Formula & Symmetry & Theory & Result \\
\hline
V2GeC & P63/mmc & r²SCAN & mean net atomic charge of V from Bader analysis 1.28 e; mean net atomic charge of Ge from Bader analysis -0.79 e; mean net atomic charge of C from Bader analysis -1.78 e \\
KCu(SO4)2 & P-1 & r²SCAN & mean net atomic charge of K from Bader analysis 0.91 e; mean net atomic charge of Cu from Bader analysis 1.41 e; mean net atomic charge of S from Bader analysis 4.06 e; mean net atomic charge of O from Bader analysis -1.30 e \\